Formula; Symmetry; Theory; Result
Cs4 Se14 Zr3; No. 15; r²SCAN+rVV10 shifted to the HSE06 gap; "theoretical absorption onset energy minus bandgap 0.01 eV; E_onset (direct absorption, α = 10/μm) 2.66 eV; α_dir(589 nm) 0.00 per μm; ideal PCE at 0.5 μm absorber thickness (direct transitions only) 16.2 %"
Mo1 O8 P2 Sr1; No. 2; r²SCAN+U shifted to the HSE06 gap; "theoretical absorption onset energy minus bandgap 0.03 eV; E_onset (direct absorption, α = 10/μm) 3.75 eV; α_dir(589 nm) 0.00 per μm; ideal PCE at 0.5 μm absorber thickness (direct transitions only) 7.5 %"
BaBi2S4; Cmcm; r²SCAN shifted to the HSE06 gap + SOC; "theoretical absorption onset energy minus bandgap 0.16 eV; E_onset (direct absorption, α = 10/μm) 1.86 eV; α_dir(589 nm) 20 per μm; ideal PCE at 0.5 μm absorber thickness (direct transitions only) 22.7 %"
Ag1 O6 Te1 Zr1; No. 15; r²SCAN shifted to the HSE06 gap; "theoretical absorption onset energy minus bandgap 0.21 eV; E_onset (direct absorption, α = 10/μm) 2.22 eV; α_dir(589 nm) 1.0 per μm; ideal PCE at 0.5 μm absorber thickness (direct transitions only) 16.9 %"
Am1 Np1 O5; No. 15; r²SCAN shifted to the HSE06 gap; "theoretical absorption onset energy minus bandgap 0.26 eV; E_onset (direct absorption, α = 10/μm) 2.71 eV; α_dir(589 nm) 1.6 per μm; ideal PCE at 0.5 μm absorber thickness (direct transitions only) 16.6 %"
Ac1 O6 Ra2 Ru1; No. 12; r²SCAN shifted to the HSE06 gap; "theoretical absorption onset energy minus bandgap 0.51 eV; E_onset (direct absorption, α = 10/μm) 3.11 eV; α_dir(589 nm) 0.00 per μm; ideal PCE at 0.5 μm absorber thickness (direct transitions only) 4.5 %"
N6 Sr5 V2; No. 15; r²SCAN shifted to the HSE06 gap; "theoretical absorption onset energy minus bandgap 0.11 eV; E_onset (direct absorption, α = 10/μm) 1.42 eV; α_dir(589 nm) 17 per μm; ideal PCE at 0.5 μm absorber thickness (direct transitions only) 29.4 %"
Ac1 Ni1 O6 Ru1; No. 149; r²SCAN+U shifted to the HSE06 gap; "theoretical absorption onset energy minus bandgap 0.01 eV; E_onset (direct absorption, α = 10/μm) 2.60 eV; α_dir(589 nm) 0.00 per μm; ideal PCE at 0.5 μm absorber thickness (direct transitions only) 17.0 %"
NaCuNpTe3; Cmcm; r²SCAN+rVV10 shifted to the HSE06 gap; "theoretical absorption onset energy minus bandgap 0.30 eV; E_onset (direct absorption, α = 10/μm) 1.61 eV; α_dir(589 nm) 26 per μm; ideal PCE at 0.5 μm absorber thickness (direct transitions only) 25.1 %"
At1 F1 Yb1; No. 129; r²SCAN+rVV10 shifted to the HSE06 gap; "theoretical absorption onset energy minus bandgap 0.63 eV; E_onset (direct absorption, α = 10/μm) 3.79 eV; α_dir(589 nm) 0.00 per μm; ideal PCE at 0.5 μm absorber thickness (direct transitions only) 4.7 %"
Br6 Pb4 Se1; No. 44; r²SCAN shifted to the HSE06 gap + SOC; "theoretical absorption onset energy minus bandgap 0.09 eV; E_onset (direct absorption, α = 10/μm) 2.87 eV; α_dir(589 nm) 0.00 per μm; ideal PCE at 0.5 μm absorber thickness (direct transitions only) 15.1 %"
Fr1 Ga9 K2; No. 119; r²SCAN shifted to the HSE06 gap; "theoretical absorption onset energy minus bandgap 0.25 eV; E_onset (direct absorption, α = 10/μm) 0.75 eV; α_dir(589 nm) 68 per μm; ideal PCE at 0.5 μm absorber thickness (direct transitions only) 7.4 %"
Ba2 Bi2 O2 Se3; No. 12; r²SCAN shifted to the HSE06 gap + SOC; "theoretical absorption onset energy minus bandgap 0.03 eV; E_onset (direct absorption, α = 10/μm) 2.04 eV"
CsIrTaO6; Imma; r²SCAN shifted to the HSE06 gap; "theoretical absorption onset energy minus bandgap 0.09 eV; E_onset (direct absorption, α = 10/μm) 1.91 eV; α_dir(589 nm) 11 per μm; ideal PCE at 0.5 μm absorber thickness (direct transitions only) 29.5 %"
Ge1 Mg6 Sn2; No. 71; r²SCAN shifted to the HSE06 gap; "theoretical absorption onset energy minus bandgap 1.19 eV; E_onset (direct absorption, α = 10/μm) 2.10 eV; α_dir(589 nm) 11 per μm; ideal PCE at 0.5 μm absorber thickness (direct transitions only) 4.1 %"
Ac2ZnCrO6; P4/mmm; r²SCAN+U shifted to the HSE06 gap; "theoretical absorption onset energy minus bandgap 0.83 eV; E_onset (direct absorption, α = 10/μm) 4.34 eV; α_dir(589 nm) 0.20 per μm; ideal PCE at 0.5 μm absorber thickness (direct transitions only) 9.7 %"